Computed values

TiAgZnCd in P4mm, tetragonal was studied in optB86b-vdW, where its average DOS within approximately ±0.2 eV of the Fermi level equals 0.708 states/eV per atom and its ⟨vF⟩ equals 3.992 10⁵ m/s. Within HSE06, K5AuO2Te in P4/mmm, tetragonal is found to have a length of lattice vector a of 5.400 Å, a unit-cell edge length c of 9.282 Å, a ρ_calc of 3.388 g/cc and a mean NN distance of 2.566 Å. Within PET-OMat-S (machine-learned potential), Ba4Pd4Te3Se in Imm2, orthorhombic (+1% biaxial strain in the (010) plane) is found to have a cell volume per atom of 29.4 Å³/atom. Within BEEF-vdW, CaPd2Sn in R-3m, rhombohedral is found to have a cell volume per atom of 21.6 Å³/atom. Within PET-OMat-S (machine-learned potential), Ag2CdTiTe4 in I-42m, tetragonal is found to have an elastic stiffness constant C44 of 11.88 GPa, an isotropic Poisson ratio (VRH) of 0.395, a vL (polycrystal) of 3.009 km s⁻¹, an isotropic aggregate VS of 1.252 km s⁻¹ and a θD from elastic constants of 131.1 K. Ni2SnGe3 in Pn-3m was studied in LDA, where its energy relative to the composition-weighted average of NiSn2 and NiGe2 in their Fm-3m forms equals 45.72 meV per atom. LiBa2AgP2 in P-6m2, hexagonal was studied in LDA, where its conduction-band effective mass equals 0.42 m_e. Ni3Sb in Pm-3m, cubic was studied in BEEF-vdW, where its average DOS within approximately ±0.4 eV of the Fermi level equals 0.827 states/eV per atom.